DFT results

When one impact of a neutral 50 eV Ar atom on amorphous SiO₂ with 1.4 free OH groups per nm² (incident at 75° from the normal, on a line that passes 1.09 Å from O 0.7 Å below the top and 0.87 Å from Si 1.7 Å below the top, slab at 0 K, depths below the host's highest atom, negative above it) is calculated with r2SCAN molecular dynamics (remark: the total energy wasn't well conserved; one trajectory, not a mean; a learned potential made the glass), the kinetic energy of the slab (at 25.9 fs) is 0.01 eV, the kinetic energy of the slab (at 30.1 fs) is 0.01 eV, the kinetic energy of the slab (at 55.2 fs) is 0.03 eV, the kinetic energy of the slab (at 80.3 fs) is 0.03 eV, the kinetic energy of the slab (at 102.3 fs) is 7.45 eV and the kinetic energy of the slab (at 139 fs) is 10.77 eV.

When one impact of a neutral 50 eV Kr atom on p(2×2) asymmetric-dimer model of clean Si(100) (incident along the normal, on a line that passes 1.79 Å from Si at the top and 0.84 Å from Si 1.4 Å below the top, slab at 0 K, depths below the host's highest atom, negative above it) is calculated with r2SCAN molecular dynamics (remark: one trajectory, not a mean), the kinetic energy of the slab (at 1.2 fs) is 0.00 eV, the kinetic energy of the slab (at 7.3 fs) is 0.00 eV, the kinetic energy of the slab (at 13.3 fs) is 0.01 eV, the kinetic energy of the slab (at 19.5 fs) is 0.10 eV, the kinetic energy of the slab (at 25.7 fs) is 0.59 eV and the kinetic energy of the slab (at 32.3 fs) is 2.30 eV.